With HSE06, we obtain for a complex of a P atom occupying a C lattice site and a Ga atom occupying a Si lattice site in 4H-silicon carbide (ground-state configuration in each charge state) (remark: not checked against measurements) a formation energy change ΔE_form of the defect in charge state 0 for a -1.5% hydrostatic change in cell volume of 341 meV, a formation energy change ΔE_form of the defect in charge state 0 for a +1.5% hydrostatic change in cell volume of -332 meV, a ΔE_form (-2% biaxial strain, (001) plane, q = 0) of 814 meV, a ΔE_form (+2% biaxial strain, (001) plane, q = 0) of -773 meV, a change in defect formation energy at -1% strain under uniaxial stress along [100] for charge state 0, most favorable orientation of 150 meV and a change in defect formation energy at +1% strain under uniaxial stress along [100] for charge state 0, most favorable orientation of -170 meV.
Calculations on Zn on Al's site next to a vacancy of O in alpha-Al2O3 (space group R-3c) (in its lowest form at each charge) with HSE06 (remark: not checked against measurements) yield a ΔE^f (q = -1, EF = Ev, hydrostatic, ΔV/V0 = -1.5%) of 67 meV, a ΔE^f (q = -1, EF = Ev, hydrostatic, ΔV/V0 = +1.5%) of -76 meV, a strain-induced shift in formation energy under -2% in-plane biaxial strain on (001), q = -1, EF = E_VBM of 30 meV, a strain-induced shift in formation energy under +2% in-plane biaxial strain on (001), q = -1, EF = E_VBM of -307 meV, an E_form(ε = -1%) − E_form(ε = 0), uniaxial σ ∥ [100], q = -1, EF = EV, lowest-energy orientation of -28 meV and an E_form(ε = +1%) − E_form(ε = 0), uniaxial σ ∥ [100], q = -1, EF = EV, lowest-energy orientation of -83 meV.
Calculations on a complex of a Ga vacancy and a Mn atom occupying a Ga lattice site in gallium(III) nitride (GaN) (ground-state configuration in each charge state) with HSE06 (remark: the spin is unsure; not checked against measurements) yield a formation energy change ΔE_form of the defect in charge state 0 for a -1.5% hydrostatic change in cell volume of 49 meV, a formation energy change ΔE_form of the defect in charge state 0 for a +1.5% hydrostatic change in cell volume of -67 meV, a ΔE_form (-2% biaxial strain, (001) plane, q = 0) of 138 meV, a ΔE_form (+2% biaxial strain, (001) plane, q = 0) of -286 meV, a change in defect formation energy at -1% strain under uniaxial stress along [100] for charge state 0, most favorable orientation of 21 meV and a change in defect formation energy at +1% strain under uniaxial stress along [100] for charge state 0, most favorable orientation of -54 meV.
Calculations on Al on Zr's site next to Ti on Hf's site in HfZrO4 (space group Pc) (an ordered alloy, in its lowest form at each charge) with HSE06 (remark: the supercell may bias an open shell's anisotropy; a doubtful electronic state; it may have changed its form; not checked against measurements) yield a ΔE^f (q = -2, EF = Ev, hydrostatic, ΔV/V0 = -1.5%) of -46 meV.
Calculations on a complex of a Ti atom occupying a Ga lattice site and a Ca atom occupying a Ga lattice site in β-gallium(III) oxide (space group C2/m) (ground-state configuration in each charge state) with HSE06 (remark: the supercell may bias an open shell's anisotropy; not checked against measurements) yield a ΔE^f (q = +1, EF = Ev, hydrostatic, ΔV/V0 = -1.5%) of 234 meV, a ΔE^f (q = +1, EF = Ev, hydrostatic, ΔV/V0 = +1.5%) of -239 meV, a strain-induced shift in formation energy under +2% in-plane biaxial strain on (001), q = +1, EF = E_VBM of -402 meV, a change in defect formation energy at -1% strain under uniaxial stress along [100], charge state +1, Fermi level at the VBM of 53 meV and a change in defect formation energy at +1% strain under uniaxial stress along [100], charge state +1, Fermi level at the VBM of -50 meV.
Calculations on a complex of a Mo atom occupying an In lattice site and an Al atom occupying an In lattice site in bixbyite indium(III) oxide (ground-state configuration in each charge state) with HSE06 (remark: the supercell may bias an open shell's anisotropy; not checked against measurements) yield a ΔE^f (q = +2, EF = Ev, hydrostatic, ΔV/V0 = -1.5%) of -198 meV, a ΔE^f (q = +2, EF = Ev, hydrostatic, ΔV/V0 = +1.5%) of 183 meV, a formation energy relative to the unstrained crystal at -2% biaxial strain in the (001) plane, most stable orientation, defect charge +2, Fermi energy at the valence band edge of -260 meV, a formation energy relative to the unstrained crystal at +2% biaxial strain in the (001) plane, most stable orientation, defect charge +2, Fermi energy at the valence band edge of 211 meV, an E_form(ε = -1%) − E_form(ε = 0), uniaxial σ ∥ [110], q = +2, EF = EV, lowest-energy orientation of -76 meV and an E_form(ε = +1%) − E_form(ε = 0), uniaxial σ ∥ [110], q = +2, EF = EV, lowest-energy orientation of 20 meV.